Simulation summary

- gaseous HfC14H28O5 in the saturated vapor over solid Hf2(acac)2(OiPr)6, molecular crystal, space group P-1, 1 formula unit per primitive cell, hypothetical packing copied from the Zr analogue: r2SCAN+rVV10//rev-vdW-DF2 (remark: the same calculation in rev-vdW-DF2 missed its lab check on differences between like compounds; melting and decomposition are ignored) vapor mole fraction y$_i$ at P$_{sat}$ = 1 Torr 0.00029
- lone Mo adatom on the Ge-alloyed Al(111) surface, with Ge in 25% of top-layer sites: transition-state theory on r2SCAN+rVV10 (remark: not checked against measurements; the adatom is metastable, as it's lower once it enters or rearranges the surface; functionals disagree on its spin; the added element's arrangement is assumed; the prefactor is assumed, and may be tenfold off) jump rate per path along the easiest diffusion direction at 25 °C 2.2e+07 s⁻¹, jump rate per path along the easiest diffusion direction at 100 °C 3.4e+08 s⁻¹, jump rate per path along the easiest diffusion direction at 250 °C 8.4e+09 s⁻¹, jump rate per path along the easiest diffusion direction at 400 °C 5.4e+10 s⁻¹
- an extra Ag atom in amorphous Si3N4, mean over cells' lowest sites: r²SCAN (remark: not checked against measurements; a learned potential made the glass; the guest binds to a flaw of the glass in some cells; a charge between them is left out, as it didn't stay on the guest) (+/−) level relative to the valence band maximum 1.90 eV
- ferroelectric orthorhombic hafnium dioxide, $\mathrm{Ti_{Hf}}$-$\mathrm{Y_{Hf}}$, charge 0, spin 1/2, about C1 symmetry, nucleus: Ti with 7 O at 1.88 to 2.29 Å, part of the defect, 2.15 Å from the atom with the most spin: HSE (remark: transition-metal guests' couplings missed their lab check; a lower, rearranged state exists; much of the isotropic part may be the PAW potential's error; the electron may be partly the host's own; the orbital term is left out, and may be large) ⁴⁷Ti Fermi contact term a$_{iso}$ 3.49 MHz
- interstitial Si near the interface of HfO2/SiO2 on Si(001), 2.5 Å into the amorphous HfO2 from interface 2, the first interface of SiO2 with HfO2, bonded to 1 Hf + 3 O at charge +2, bonded to 1 Hf + 3 O at charge 0, Fermi level at the VBM of Si, against Si: HSE (remark: one site in one model; not checked against measurements) formation energy of the defect with charge q = +1 1.18 eV
- elementary step MoOBr* → MoBr* + O* on Si-terminated MoSi$_2$(10-11) (hexagonal phase): r2SCAN+rVV10//rev-vdW-DF2 (remark: the same calculation in rev-vdW-DF2 missed its lab check) activation energy (E$_a$) relative to the adsorbed reactant state 0.31 eV
- magnesia (MgO), $\mathrm{Ti_{Mg}}$-$\mathrm{v_{Mg}}$, in its lowest form at each charge: r²SCAN (remark: not checked against measurements) (0/−) level relative to the valence band maximum 3.49 eV, d(E$_T$ − E$_V$)/dp, 0/-1 level 13 meV/GPa, ∂(E$_{CBM}$ − ε(0/-1))/∂P 48 meV/GPa
- cubic yttrium(III) oxide, $\mathrm{N_{O}}$-$\mathrm{N_{O}}$, charge +2, spin 1, about C2 symmetry, nucleus: Y with 5 O at 2.17 to 2.28 Å and 1 N at 2.56 Å, 2.56 Å from the atom with the most spin, mean of 4 alike: HSE (remark: the isotropic part lacks core polarization) smallest-magnitude principal value of the ⁸⁹Y hyperfine tensor -8.23 MHz, intermediate-magnitude principal value of the ⁸⁹Y hyperfine tensor -8.29 MHz, ⁸⁹Y hyperfine A-tensor eigenvalue of largest magnitude -12.2 MHz